First-principles data

| Formula | Symmetry | Case | Method | Remark | Result |
|---|---|---|---|---|---|
| AgAl3 | #12 | (100) facet, 4.8 Å slab | PBE+D3(BJ) | doubtful: the k-mesh, or the interpolation on it, may be too coarse | density of states within about 0.2 eV of the Fermi level 0.603 states/eV per atom |
| Mo | - | thin (001)-oriented layer, thickness ≈ 8 Å, W substituted for the outermost Mo | GGA-PBEsol | - | mean distance to the nearest neighbour 2.641 Å; height between the outermost atoms 5.989 Å; distance from a replaced site to the nearest atom of the rest of the film 2.619 Å |
| ordered W0.5Mo0.5Te2 | #11 | point defect Se_Te (site 3 of 4), 1 out of 16 | r²SCAN+rVV10 | doubtful: it includes the strain energy of another functional's geometry | substitution energy -0.7 eV |
| BiSbSeTe2 | #6 | 2D sheet, 1 layer thick | r²SCAN+D3(BJ) | doubtful | ionization potential 5.8 eV |
| GeSiW | #63 | point defect As_Si, 1 out of 12 | GGA-PBEsol | - | density of states within about 0.4 eV of the Fermi level 0.221 states/eV per atom |
| Se4SnW | #187 | point defect Cr_W, 1 out of 4 | rev-vdW-DF2 | doubtful | density of states within about 0.4 eV of the Fermi level 0.377 states/eV per atom |
| AlHf4N3 | #194 | point defect C_N (site 1 of 2), dopant: C, 16.7% | GGA-PBEsol | - | lattice constant a 3.179 Å; lattice constant c 24.65 Å; mean distance from the doped site to its 6 nearest neighbours 2.234 Å; change in volume per atom 1.127 % |
| rhombohedral BiFeO3 | R3c | La substituting for Fe, 1 in 6 | GGA-PBE | - | net spin moment of the cell 5 μB; largest spin moment on one atom 3.828 μB |